First-principles data

[DFT-r2SCAN] O-doped Al Σ5 (210)[001] symmetric tilt grain boundary (fcc), ground-state interstitial site, Γ = 1/0.89 atoms/nm² (remark: this method missed its lab check): segregation energy relative to an interstitial site in bulk Al (negative = favorable segregation) = -0.23 eV